First-principles data

Task: estimate the DFT-r2SCAN result for cubic Mg24Dy5 [I-43m].
Answer: bulk modulus 42 GPa

Q: What does r²SCAN+rVV10 give for AgAuGaAlTe4 [I-4]?
A: The bulk modulus is 54 GPa.

Q: What does DFT-r2SCAN give for cubic francium hydride [Pm-3m]?
A: The bulk modulus is 14 GPa.

Q: What does DFT-r2SCAN give for monoclinic V4CaO11 [C2/m]?
A: The bulk modulus is 61 GPa.

Q: What does DFT-r2SCAN give for orthorhombic V3Nb5Ba2O12 [Cmmm]?
A: The bulk modulus is 207 GPa.

Task: estimate the DFT-r2SCAN result for tetragonal Sr2AgSc2Ge2VO12 [I41/acd].
Answer: bulk modulus 117 GPa

Task: estimate the DFT-r2SCAN result for Ba3La4O9 [R3].
Answer: bulk modulus 94 GPa

Task: estimate the DFT-PBEsol result for TcGe2 [I4/mmm].
Answer: bulk modulus 174 GPa